{"formula": "orthorhombic AgIr2Ca6", "sg": "Immm, #71", "case": "neutral missing Ag atom, 2b position, fractional coordinates (0, 0.5, 0.5), silver-rich conditions", "xc": "r2SCAN meta-GGA", "ΔEf [eV]": 1.16}
{"formula": "CaLaPt", "sg": "F-43m", "case": "neutral Ca vacancy, Ca-rich", "xc": "r2SCAN meta-GGA", "ΔEf [eV]": 0.49}
{"formula": "tetragonal Sc11Ge10", "sg": "I4/mmm, #139", "case": "neutral missing Ge atom, Ge-rich environment, lattice site 8h, frac. coords 0.38 0.38 0", "xc": "r2SCAN meta-GGA", "ΔEf [eV]": 0.63}
{"formula": "K2NiF4-type ZrBa2O4", "case": "neutral missing O atom, 4e site (0, 0, 0.16), under O-rich conditions", "xc": "r2SCAN meta-GGA", "ΔEf [eV]": 6.61}